DFT results

* tetragonal Ni5SnAs (space group P4/mmm, No. 123): r2SCAN intraband plasma frequency 3.78 eV, square root of the mean-square Fermi velocity 3.01 ×10⁵ m/s, ρ·λ 12.1 ×10⁻¹⁶ Ω m², minimum plasma frequency 3.68 eV, highest plasma frequency ω_p in any direction 3.97 eV, best-axis ρλ 12.0 ×10⁻¹⁶ Ω m²
* OsTc2O8 (space group P-3m1): r2SCAN+rVV10 shifted to the HSE06 gap refractive index for 589 nm light polarised normal to the c axis 1.70, n_c(589 nm) 3.51
* orthorhombic LaSc2S4 (space group Cmcm, No. 63): r2SCAN mean Bader atomic volume of lanthanum 20.6 Å^3, mean Bader atomic volume of scandium 10.5 Å^3, mean Bader atomic volume of sulfur 26.8 Å^3
* tetragonal MnZn2Ga (space group P4/mmm, No. 123): r2SCAN unscreened intraband plasma energy 6.87 eV, minimum unscreened ħω_p over polarizations 6.73 eV, first (lowest) plasmon energy 14.69 eV, −ε_1/ε_2 at 633 nm 0.33, α_s (opaque sample) 36 %, luminous transmittance of a 10 nm thick film 27 %
* monoclinic ZrP2O7 (space group P21/c, No. 14): r2SCAN n(Zr 4d) per atom summed over filled states 1.7, band center ε_4d − E_VBM of occupied Zr states -3.91 eV, n(P 3p) per atom summed over filled states 1.0, band center ε_3p − E_VBM of occupied P states -5.21 eV, n(O 2p) per atom summed over filled states 5.0, band center ε_2p − E_VBM of occupied O states -2.76 eV
* monoclinic C12H7Cl2NO6 (space group Pc, No. 7): r2SCAN+rVV10 shifted to the HSE06 gap calculated excess of the optical onset over the energy gap 0.07 eV, E_onset (direct absorption, α = 10/μm) 3.48 eV, coefficient of direct absorption for 589 nm light 0.00 per μm, limiting efficiency of a 0.5-micrometre-thick solar cell based on the direct absorption spectrum 9.4 %
* monoclinic Cd3Ge5Cl16 (space group Cm, No. 8): r2SCAN+rVV10 mean Bader atomic volume of cadmium 16.0 Å^3, mean Bader atomic volume of germanium 17.7 Å^3, mean Bader atomic volume of chlorine 31.5 Å^3
* AgCuGaF6 (space group C2/c): r2SCAN+U EFG V_zz (Ag) 2.97 ×10²¹ V/m², EFG asymmetry parameter η at the Ag site 0.71, EFG V_zz (Cu) 29.2 ×10²¹ V/m², EFG asymmetry parameter η at the Cu site 0.03, magnitude of e²qQ/h at the Cu site 155 MHz, highest pure quadrupole resonance frequency of copper 77.7 MHz